First-principles data

DFT (LDA) gives Nb₁₀CuRh (space group C2/m) (remark: doubtful: it includes the strain energy of another functional's geometry) an alloy formation enthalpy from the Cmmm parent compounds Nb₅Rh and Nb₅Cu of 3.097 meV atom⁻¹.